Simulation summary

isolated neutral V–Fe diatomic system, state: lowest found, ratio: interaction energy / unscreened nuclear repulsion energy by scalar-relativistic r2SCAN (remark: not checked against measurements; r2SCAN's free V atom has a configuration that isn't the lowest in CCSD(T)) → screening function φ(0.8 Å) 0.0142, screening function φ(0.9 Å) 0.00907, screening function φ(1 Å) 0.00564, screening function φ(1.1 Å) 0.00331, screening function φ(1.2 Å) 0.00173, screening function φ(1.3 Å) 0.000738
surface reaction SiCl₂I₂* → SiCl₂I* + I* on the Ni-terminated δ-Ni₂Si(100) surface (axes b < a < c) by rev-vdW-DF2 (remark: this method missed its lab check; the barrier may be too low, as DFT didn't follow the whole path) → forward activation barrier from the adsorbed reactant 0.25 eV, saddle-point energy with respect to the gaseous reactant -1.44 eV
the aqueous cleavage of the Si-O bond of Si(OH)2-O in the ring Si(OH)2O(SiH2O)2 (a cluster model of strained SiO2) by acid hydrolysis with H3O⁺, 3 further explicit waters, etchant at 1 mol/L, associative path by LC-ωPBE-D3(BJ)/SMD//B3LYP-D4 (remark: this method missed its lab check; the change with temperature is unreliable; probably too high, as the hydronium must stay beside the bond) → lg(k/s⁻¹) per bond from Eyring theory at 80 °C and c(etchant) = 1 mol/L -2.9, lg(k/s⁻¹) per bond from Eyring theory at 160 °C and c(etchant) = 1 mol/L -1.8
(0001) surface of β-Si₃N₄ bearing 6.0 NH₂ and 6.0 NH per square nanometer, band of the N-Si stretch of SiH3 bonded to N (mixed with the Si-N stretch of NH bonded to two Si; one mode per cell) at the reacting site after the step N-H* + SiH3(NiPr2) → N-SiH3* + HNiPr2, slab model with a cell area of 1.5 nm² by r2SCAN+rVV10 (remark: such values missed their lab check in r2SCAN+rVV10; the product may have lower forms) → harmonic frequency 967 1/cm
gas-phase dissociative electron attachment e⁻ + Ta(O)H(OiPr)2 → TaO(OiPr)2 + H⁻ by r2SCAN-D4//ωB97X-D3(BJ) (remark: not checked against measurements) → 0 K thermochemical threshold energy 2.74 eV
the gas-phase dissociative ionization e⁻ + MoBr(CO) → Mo(CO) + Br⁺ + 2 e⁻ by PBE0-D3(BJ)//ωB97X-D3(BJ) (remark: not checked against measurements) → 0 K thermochemical threshold energy 15.92 eV
amorphous In-Ga-O with In:Ga = 1:2, O atom (bonded to 1 In and 2 Ga; 3.47 Å from the defect) at interstitial H (charge +1; as a hydroxyl; nearest metals Ga at 2.5 Å, Ga at 2.6 Å, In at 2.7 Å, Ga at 2.7 Å and In at 2.9 Å) by HSE06 on r2SCAN geometries (remark: such values missed their lab check; a learned potential made the glass; includes a lasting rearrangement of the glass) → nuclear quadrupole coupling constant C_Q of ¹⁷O 4.35 MHz
H-terminated Si(111) (one H per surface Si atom), ordered monolayer of the alkene C14H12 (Si-H* + R-CH=CH2 → Si-CH2CH2R*, R = biphenyl-4-yl) by optB88-vdW on rev-vdW-DF2 geometries (remark: this kind of calculation missed its lab check) → grafting density giving the lowest per-molecule energy (of 3.13, 3.91 and 5.21) 3.91 molecules/nm²
initially bare monoclinic ZrO2(-111), after adsorbing 10.5 HCl per nm², 1.33 nm² cell by r2SCAN+rVV10 (remark: a rebuilt layer, which a real surface needn't reach) → number of severed backbonds in the slab cell 6
amorphous multicomponent oxide with In, Ga and Zn cations in a mole ratio of 5:1:3, In atom (bonded to 6 O; 3.19 Å from the defect) at interstitial H (charge +1; as a hydroxyl; nearest metals In at 2.3 Å, In at 2.5 Å, In at 2.6 Å, Ga at 2.6 Å and In at 3.2 Å) by LAK on r2SCAN geometries (remark: such values missed their lab check, which had only other elements; a learned potential made the glass) → C_Q (e²qQ/h) of ¹¹⁵In -201 MHz
intact O₂ molecule in the interstitial space of amorphous In–Ga–Zn oxide (In/Ga/Zn = 1/2/1), charge -1, as a superoxide ion, with O bonded to Ga at 2.03 Å, In at 2.40 Å, and O bonded to no metal by DFT (r2SCAN) (remark: a learned potential made the glass) → distance between the two bonded oxygen atoms 1.335 Å, highest local vibrational mode frequency of the defect (harmonic, frozen host) 1144 1/cm, average Bader effective charge of the O in question -0.39 e
Pt₂MgCa₂ (space group Immm) by DFT (r2SCAN) → lattice parameter a 4.2929 Å, unit cell dimension b 5.8387 Å, unit cell dimension c 8.7651 Å
clean (110)-oriented RuAl surface, Si atom (in C3H9OSi; bonded to O and 3 C) of reacted SiMe3(OMe) (split into C3H9OSi (on Al and Ru) and CH3 (on Al and Ru)), areal coverage of 1.00 per square nanometer by r2SCAN ΔSCF on r2SCAN+rVV10 geometries (remark: not checked against measurements; other products may be lower) → core-level Si 2p3/2 binding-energy shift (relative to Si bonded to O and 3 C in gaseous SiMe3(OMe), after adding the adsorbate-free surface's work function) -0.51 eV, initial-state part of the Si 2p3/2 shift (relative to Si bonded to O and 3 C in gaseous SiMe3(OMe), after adding the adsorbate-free surface's work function) 1.32 eV, final-state (screening) part of the Si 2p3/2 shift (relative to Si bonded to O and 3 C in gaseous SiMe3(OMe), after adding the adsorbate-free surface's work function) -1.83 eV
zinc-blende AlAs (space group F-43m), vacancy of Al next to a vacancy of As, in its lowest form at each charge by hybrid DFT (HSE06) (remark: it may have changed its form; not checked against measurements) → (0/-2) transition level above the valence band maximum under -2% biaxial (001) in-plane strain, for the lowest-energy orientation 0.954 eV, ε(0/-2) − E_VBM for the lowest-energy orientation under [110] uniaxial stress at -1% strain 1.087 eV
the aqueous conversion of [Fe(NH3)4(H2O)2]²⁺ (octahedral, quintet) to [Fe(NH3)4(H2O)2]²⁺ (octahedral, singlet) by ωB97M-V/SMD//B3LYP-D4 with no outer waters (remark: not checked against measurements; a species may have a lower form) → standard Gibbs energy change at 25 °C 68.0 kJ/mol
bare Mo(110), reaction aniline → NHPh* + H* (by N-H scission), 1.12 nm² cell by optB88-vdW//r2SCAN+rVV10 (remark: r2SCAN+rVV10 missed its lab check on barriers) → barrier height measured from the adsorbed state 0.92 eV, apparent barrier (transition state vs. separated reactants) -2.02 eV
single Co adatom on a pseudomorphic Cu overlayer two atomic layers thick on Co(0001) by RPBE (remark: not checked against measurements; the added element's arrangement is assumed) → lowest hopping diffusion barrier 0.015 eV
second transition state in the aqueous cleavage of the Si-N bond of Si(NH2)(OH)2-NHSiH3 (a cluster model of silicon nitride) by F⁻, 3 further explicit waters, etchant at 1 mol/L, associative path; at this point: H transfer by B3LYP-D4/C-PCM → Si(central)–N(leaving) bond length 1.916 Å, unsigned wavenumber of the imaginary mode 932 1/cm
RhCl(PF₃)₂(a) → RhCl(PF₃)(a) + PF₃(a) on chlorine-precovered rhodium (111) at 6.4 Cl nm⁻², periodic surface cell of 1.57 square nanometres by harmonic transition-state theory on rev-vdW-DF2 (remark: this method missed its lab check on clean surfaces' barriers; the saddle has no imaginary mode on a rigid slab; any barrier to entering the layer is left out; the saddle is mainly another motion than the bond's breaking; may be too fast, as any rise to the separated fragments isn't counted) → base-10 logarithm of the reaction probability per incident gas molecule at 300 °C, if not blocked by the layer -0.3
H₃O⁺-assisted cleavage of the Si–O bond by H₃PO₄ in water for the SiF₃-OSiH₃ cluster model of SiO₂, 3 more waters included explicitly, 1 mol dm⁻³ etchant with its components already associated, proceeds associatively by PBE0-D3(BJ)/SMD//B3LYP-D4 (remark: this method missed its lab check; no saddle was found, so a constrained structure stands in for it) → Gibbs energy ΔG of the Si–O bond-breaking transition state TS3 at 25 °C referenced to infinitely separated reactants 47.3 kJ/mol
gaseous SnCp(OH), name: (cyclopentadienyl)(hydroxo)tin by binary-encounter-Bethe (BEB) theory on Hartree-Fock orbitals with an ωB97M-V threshold (remark: not checked against measurements) → total electron-impact ionization cross section Q_ion(70 eV) 16.8 Å², total electron-impact ionization cross section Q_ion(100 eV) 16.1 Å², total electron-impact ionization cross section Q_ion(200 eV) 12.7 Å², total electron-impact ionization cross section Q_ion(500 eV) 7.36 Å², total electron-impact ionization cross section Q_ion(1000 eV) 4.45 Å²
Ir_Ni substitutional defect in amorphous Ni₅₅W₄₅, avg. over sites by DFT (r2SCAN) (remark: not checked against measurements; a learned potential made the glass; sites were chosen for an easy hop of the host's atom) → Eb(solute–V_Ni), neighbouring pair, positive for attraction 0.09 eV, activation barrier for a jump into an adjacent vacant Ni site 0.93 eV
OH-terminated amorphous Al₂O₃ (7.2 OH nm⁻²), reaction [C2H3O2]* + Ru(EtCp)2 → EtCp* + [C2H3O2]Ru(EtCp)* (Ru(EtCp)2 = bis(ethylcyclopentadienyl)ruthenium) at a full inhibitor layer of acetic acid (bound by AcOH + OH* → C2H3O2* + H2O; 5.4 per nm²), A = 1.11 nm², P = 10 Pa by transition-state theory on HSE06-D3(BJ)//r2SCAN+rVV10 (remark: not checked against measurements; from a constrained structure, not a true saddle; one patch of a glass that a learned potential made; the reference layer relaxed to a lower form; the slab has a lower form; with estimated vibrations) → log10 γ (γ = reaction probability per collision) at 250 °C -52.2
zincblende Ge₀.₅Si₀.₅, Sb_Si defect by HSE06 + a hydrogenic model with r2SCAN's band mass (remark: this method missed its lab check) → (+/0) thermodynamic transition level above the valence band edge 1.07 eV, donor ionization energy (+/0) 0.02 eV